Computed values

| formula | space group | case | theory | remark | emission width at 0 K (hole capture at charge -2) [eV] |
|---|---|---|---|---|---|
| monoclinic HfO2 | P21/c | Al on Hf's site next to interstitial H, net spin 1 μB at charge -1 and 0 μB at charge -2, in a metastable form at charge -2 | HSE06 | one charge is never the lowest (negative U); a lower electronic state was found; one charge would lose its carrier to a band; depends on the cell's size; the host also self-traps holes; such values missed their lab check | 0.49 |